Formula  System  Functional  Remark  Thermochemical threshold energy at 0 K [eV]
the gas-phase dissociative ionization e⁻ + Al(acac)3 → Al(acac)2 + acac⁺ (rearranged) + 2 e⁻  acac: acetylacetonato  r2SCAN-D4//ωB97X-D3(BJ)  not checked against measurements  12.69